Li₂FeBr₄ [Cmmm, no. 65] | r²SCAN+U | electrons per atom (filled shells, Fe 3d): 6.2 | band centre from the valence band top (filled shells, Fe 3d): -3.42 eV | electrons per atom (filled shells, Br 4p): 5.6 | band centre from the valence band top (filled shells, Br 4p): -2.00 eV
Ni5CuZn2 [Pbam] | r2SCAN meta-GGA | volume: 11 Å³/atom
ordered PbTe₀.₅S₀.₅ [R3̄m, no. 166] | r²SCAN shifted to the HSE06 gap + SOC | refractive index at long wavelengths: 5.12 | electronic permittivity: 26.2 | refractive index at 589 nm: 5.33 | birefringence at long wavelengths: 0.164 | birefringence at 589 nm: 0.260 | onset of direct absorption at 1 per μm: 0.31 eV
GST124 [R3m, no. 160] | r²SCAN+rVV10 | bulk modulus: 32 GPa